First-principles data

monoclinic Nb3CN2 [Cm] by r2SCAN => bulk resistivity at room temperature 25 μΩ cm
trigonal BaSrPd2As2 [P-3m1] by r2SCAN => bulk resistivity at room temperature 36 μΩ cm
YScGe [P4/nmm] by PBEsol => bulk resistivity at room temperature 81 μΩ cm
tetragonal BaGa4 [I4/mmm] by r2SCAN => bulk resistivity at room temperature 22 μΩ cm
tetragonal NbWAl [I4mm], lattice parameters set to VWAl values by r2SCAN => bulk resistivity at room temperature 33 μΩ cm
trigonal Ta3TiVN5 [P3m1] by r2SCAN => bulk resistivity at room temperature 40 μΩ cm
L21 LuAu2In by r2SCAN => bulk resistivity at room temperature 18 μΩ cm
cubic CaIn3 [Pm-3m] by r2SCAN => bulk resistivity at room temperature 12 μΩ cm
tetragonal IrRu2 [I4/mmm] by PBEsol => bulk resistivity at room temperature 8 μΩ cm
monoclinic Zr3CN2 [Cm] by PBEsol => bulk resistivity at room temperature 80 μΩ cm
hexagonal Sr2NiCuAs2 [P-6m2], lattice parameters set to Sr2NiCuP2 values by r2SCAN => bulk resistivity at room temperature 18 μΩ cm
hexagonal PtIn [P6_3/mmc] by PBEsol => bulk resistivity at room temperature 6 μΩ cm